Q: What does r2SCAN give for tetragonal MgLa2Zn3 in P4/mmm?
A: The density of states within about 0.4 eV of the Fermi energy is 0.708 states/eV per atom, the second-order elastic constant C11 is 50.30 GPa, the second-order elastic constant C12 is 37.33 GPa, the second-order elastic constant C13 is 47.80 GPa and the second-order elastic constant C44 is 28.51 GPa.

Task: estimate the PBEsol result for hexagonal Ti2AlO in P63/mmc.
Answer: density of states within about 0.4 eV of the Fermi energy 0.552 states/eV per atom

Task: estimate the HISS+SOC result for MoReS3Te in Pm.
Answer: density of states within about 0.4 eV of the Fermi energy 0.402 states/eV per atom

Task: estimate the r²SCAN+SOC result for Al substituting for Zn in AgZnGa in I4mm (1 in 9).
Answer: density of states within about 0.4 eV of the Fermi energy 0.236 states/eV per atom

Q: What does HSE06 give for Pt on the Pd site (Pt_Pd) (5-fold site) in orthorhombic La2Pd3ZnSn4 in C222 (1-in-9 replacement)?
A: The density of states within about 0.4 eV of the Fermi energy is 0.344 states/eV per atom.

Q: What does optB88-vdW give for neutral Y on the Nb site (Y_Nb) in triclinic Y2Nb2C3 in P-1 (periodic cell with 35 atoms)?
A: The density of states within about 0.4 eV of the Fermi energy is 0.462 states/eV per atom.

Task: estimate the r²SCAN+SOC result for hexagonal Ta4NbVN6 in P-6.
Answer: density of states within about 0.4 eV of the Fermi energy 0.158 states/eV per atom

Task: estimate the HISS result for Zr on the Ta site (Zr_Ta) (6-fold site) in rhombohedral Ta3C2 in R-3m (1-in-21 replacement).
Answer: density of states within about 0.4 eV of the Fermi energy 0.236 states/eV per atom

Q: What does PBEsol give for W on the Ti site (W_Ti) (site 1 of 2) in rhombohedral Ti4MoC5 in R-3m (1-in-16 replacement)?
A: The density of states within about 0.4 eV of the Fermi energy is 0.299 states/eV per atom.

Task: estimate the optB88-vdW result for a neutral Te monovacancy (V_Te) (next to 1 Mo and 2 Ti) in orthorhombic Ti2WMoTe8 in Pmm2 (periodic cell with 24 atoms).
Answer: density of states within about 0.4 eV of the Fermi energy 0.570 states/eV per atom

Q: What does LDA give for Mn on the Ge site (Mn_Ge) (site 5 of 7) in monoclinic Ge7C5 in Cm (1-in-21 replacement)?
A: The density of states within about 0.4 eV of the Fermi energy is 0.200 states/eV per atom, the spin polarization P close to the Fermi level is -2.96 %, the M_tot per cell is 3.425 Bohr magnetons and the highest spin moment of any atom is 3.434 Bohr magnetons.

Task: estimate the HISS result for Al3N2As in I-4m2 (under -0.75% of biaxial strain in the (001) plane (on the ordered crystal's own axes)).
Answer: density of states within about 0.4 eV of the Fermi energy 0.043 states/eV per atom

Task: estimate the PBEsol result for a neutral Se monovacancy (V_Se) (next to 1 Sn and 2 Ta) in a sheet of TaSn2Se6 (periodic cell with 27 atoms).
Answer: density of states within about 0.4 eV of the Fermi energy 0.315 states/eV per atom

Q: What does r2SCAN give for hexagonal TiCo6Sn6 in P6/mmm?
A: The density of states within about 0.4 eV of the Fermi energy is 0.685 states/eV per atom, the spin polarization P close to the Fermi level is -54.02 % and the highest spin moment of any atom is 1.320 Bohr magnetons.

Q: What does r²SCAN+SOC give for a neutral La interstitial (La_i) in tetragonal La2Pt3Zn4In in P-4m2 (periodic cell with 30 atoms)?
A: The density of states within about 0.4 eV of the Fermi energy is 0.524 states/eV per atom.

Task: estimate the HSE06 result for monoclinic CoRuP2 in P21/m.
Answer: density of states within about 0.4 eV of the Fermi energy 0.181 states/eV per atom

Q: What does r2SCAN give for Ta10Ge5Si in F222?
A: The density of states within about 0.4 eV of the Fermi energy is 0.354 states/eV per atom.

Task: estimate the r2SCAN result for tetragonal Ti6FeCo3Zn2 in I4mm (remark: doubtful).
Answer: density of states within about 0.4 eV of the Fermi energy 0.630 states/eV per atom, spin polarization P close to the Fermi level 42.68 % and highest spin moment of any atom 1.586 Bohr magnetons

Task: estimate the OFR2 result for N on the O site (N_O) in cubic Ra2ScPtO6 in Fm-3m (1-in-24 replacement).
Answer: density of states within about 0.4 eV of the Fermi energy 0.532 states/eV per atom

Task: estimate the LDA result for hexagonal CaAg3Ga2 in P6/mmm.
Answer: density of states within about 0.4 eV of the Fermi energy 0.400 states/eV per atom

Q: What does r2SCAN give for a neutral Ge monovacancy (V_Ge) in hexagonal Cu3Ge in P63/mmc (periodic cell with 24 atoms)?
A: The density of states within about 0.4 eV of the Fermi energy is 0.256 states/eV per atom.

Task: estimate the r2SCAN result for PdAs2 in Pa-3.
Answer: density of states within about 0.4 eV of the Fermi energy 0.227 states/eV per atom

Task: estimate the PBEsol result for a neutral Co monovacancy (V_Co) in orthorhombic ScCoP in Pnma (periodic cell with 24 atoms).
Answer: density of states within about 0.4 eV of the Fermi energy 0.676 states/eV per atom, spin polarization P close to the Fermi level -2.90 %, M_tot per cell 1.752 Bohr magnetons and highest spin moment of any atom 0.342 Bohr magnetons

Task: estimate the HSE12+SOC result for monoclinic LiRhZn in Pm.
Answer: density of states within about 0.4 eV of the Fermi energy 0.252 states/eV per atom

Task: estimate the r2SCAN result for Sn on the Ti site (Sn_Ti) (site 2 of 3) in rhombohedral Ti2S3 in R-3 (1-in-12 replacement).
Answer: density of states within about 0.4 eV of the Fermi energy 0.580 states/eV per atom

Q: What does r²SCAN+SOC give for W on the Sc site (W_Sc) (next to 9 Ag and 1 Au) in tetragonal Sc2AuAg3 in P4mm (1-in-8 replacement)?
A: The density of states within about 0.4 eV of the Fermi energy is 0.363 states/eV per atom.

Q: What does PBEsol give for a neutral Y vacancy (site 1 of 3) in Y5Pd4Ga in P4/mmm (40-atom cell)?
A: The density of states within about 0.4 eV of the Fermi energy is 0.610 states/eV per atom.

Task: estimate the OFR2 result for Au on the Pt site (Au_Pt) (site 3 of 4) in tetragonal Mg2RuPt9 in P4/mmm (1-in-18 replacement).
Answer: density of states within about 0.4 eV of the Fermi energy 0.951 states/eV per atom

Task: estimate the HSE06 result for a neutral Au interstitial (Au_i) in triclinic AuCu5Sn5Bi in P1 (periodic cell with 24 atoms).
Answer: density of states within about 0.4 eV of the Fermi energy 0.294 states/eV per atom

Task: estimate the HSE12s result for tetragonal ScTiAl6 in P4/mmm.
Answer: density of states within about 0.4 eV of the Fermi energy 0.335 states/eV per atom

Q: What does r2SCAN give for a sheet of TiS2?
A: The density of states within about 0.4 eV of the Fermi energy is 0.140 states/eV per atom.

Q: What does SCAN give for vanadium on the Ti site in cubic TiW2 in Fd-3m (1-in-8 replacement)?
A: The density of states within about 0.4 eV of the Fermi energy is 0.528 states/eV per atom.